Compound, System, Functional, Remark, "lg(r_net / s⁻¹) per site, competing pathways excluded, T = 150 °C", "lg(r_net / s⁻¹) per site, competing pathways excluded, T = 250 °C", "lg(r_net / s⁻¹) per site, competing pathways excluded, T = 350 °C", "lg(r_net / s⁻¹) per site, competing pathways excluded, T = 450 °C"
α-cristobalite SiO2(101) surface with a single-silanol density of 4.9 nm⁻², "reaction O-H* + RuO4 → O-RuO3(OH)*, 10 Pa gas pressure, 1.63 nm² cell", transition-state theory on ωB97M-V//r²SCAN+rVV10, "r2SCAN+rVV10 missed its lab check on sticking probabilities; its electronic state is in doubt; the product can fall back, so it assumes a further step that takes 1 s", -21.4, -19.7, -18.5, -17.6
β-Si3N4(0001) slab carrying 6.0 OH and 6.0 NH surface groups per nm², "reaction Ru(tmm)(CO)3 → Ru(tmm)(CO)2* + CO (Ru(tmm)(CO)3 = tricarbonyl(trimethylenemethane)ruthenium), 10 Pa gas pressure, 1.50 nm² cell", transition-state theory on HSE06-D3(BJ)//r²SCAN+rVV10, r2SCAN+rVV10 missed its lab check on sticking probabilities; the slab has a lower form; with estimated vibrations, -14.4, -11.7, -9.8, -8.4
clean Ru(0001) surface, "reaction Ru(tmm)(CO)3 → Ru(tmm)(CO)2* + CO* (Ru(tmm)(CO)3 = tricarbonyl(trimethylenemethane)ruthenium), 10 Pa gas pressure, 1.01 nm² cell", transition-state theory on optB88-vdW//r²SCAN+rVV10, "r2SCAN+rVV10 missed its lab check on sticking probabilities; an unconfirmed saddle; the adsorbed molecule has a nearly broken bond; the product can fall back, so it assumes a further step that takes 1 s; with estimated vibrations", 3.2, 2.7, 2.4, 2.2
amorphous HfO2 with 6.7 OH per nm², "reaction OH* + pyrrole → NC4H4* + H2O, 1.19 nm² cell, gas at 10 Pa", transition-state theory on ωB97M-V//r²SCAN+rVV10, "r2SCAN+rVV10 missed its lab check on sticking probabilities; an approximate top, which may be no true saddle; one patch of a glass that a learned potential made", -2.9, -1.6, -0.7, -0.1